First-principles data

compound  symmetry  case  functional  remark  result
magnesium-doped Hf0.5Zr0.5O2 in the polar Pca2_1 phase, Mg on 3.12% of cation sites with compensating V_O on 1.56% of O sites  -  (001) epitaxial film, biaxial strain of +2%, alloy modelled by one Zr16Hf15MgO63 SQS, spatially uniform switching via a tetragonal structure  HSE06 on r2SCAN+rVV10 geometries  not checked against measurements; the tetragonal structure is no minimum here, so the path may pass by others  polarisation switching barrier 50.6 meV per formula unit
4H-SiC  P63mc  As on Si's site next to interstitial H, 4H polytype, charge 0, Cs symmetry, local vibrational mode: the 3rd highest of 3  r2SCAN  -  deuterium isotopic shift Δν in the harmonic approximation (D substituted for the defect H) -374.3 cm⁻¹; harmonic H/D frequency ratio with the defect's H replaced by D 1.352
adsorbate-free W(110) against non-crystalline Si3N4 with 4.3 NH2 and 4.3 NH per square nanometre  -  initial uptake of HfCl4 after the inhibitor trimethylamine (100 Pa; a layer with a one-molecule gap in each cell wherever it stays), precursor gas at 10 Pa  transition-state theory on optB88-vdW//r2SCAN+rVV10 (no better than guessing on published processes)  r2SCAN+rVV10 missed its lab check on sticking probabilities; first steps on ideal surfaces, not a film's selectivity; one patch of a glass that a learned potential made; the limits are for a further step that takes 1 s or no time; the slab has a lower form; this approach missed its lab check on selectivity; uptake on Si3N4 may be too high; uptake on W(110) is rough  log10 uptake-rate ratio, W(110) over Si3N4, at 150 °C (lower bound) -1.5; log10 uptake-rate ratio, W(110) over Si3N4, at 250 °C (lower bound) -4.6; log10 uptake-rate ratio, W(110) over Si3N4, at 350 °C (lower bound) -6.7; upper limit of log10(R_W(110)/R_Si3N4) for uptake at 150 °C 0.0; upper limit of log10(R_W(110)/R_Si3N4) for uptake at 250 °C 0.0; upper limit of log10(R_W(110)/R_Si3N4) for uptake at 350 °C 0.0
gaseous Hf(OMe)  -  name: methoxohafnium  PBE0-D3(BJ)//ωB97X-D3(BJ)  not checked against measurements  IP_vert 6.27 eV; adiabatic ionization energy 6.13 eV